Computed values

The 119Sn Mössbauer spectrum of SrCuSn in P-6m2 was studied in DFT (r2SCAN), where its isomer shift against CaSnO3 or SnO2 (Sn) equals 1.92 mm/s, its quadrupole splitting (Sn) equals -1.16 mm/s, its field gradient Vzz (Sn) equals 13.9 ×10²¹ V/m² and its field gradient's asymmetry (Sn) equals 0.00.